monoclinic CuFeIO6 (Pc, monoclinic) / r2SCAN / effective mass of electrons 12.00 m_0
monoclinic Ag2PbFeF8 (P2/m, monoclinic) / r²SCAN+U / effective mass of electrons 3.60 m_0
monoclinic LiInCl4 (C2/m, monoclinic) / r²SCAN+rVV10 / effective mass of electrons 0.53 m_0
Li2CoSnO4 (C2) / r²SCAN+U / effective mass of electrons 0.43 m_0
orthorhombic Ca2SnS4 (Cmmm, orthorhombic) / r²SCAN+rVV10 / effective mass of electrons 0.33 m_0
BaY(PO4)2 (C2/m) / r2SCAN / effective mass of electrons 1.80 m_0
monoclinic Na3Sc2PuSe6 (C2/m, monoclinic) / r2SCAN / effective mass of electrons 9.10 m_0
CaCdP2O7 (P-1) / r2SCAN / effective mass of electrons 0.53 m_0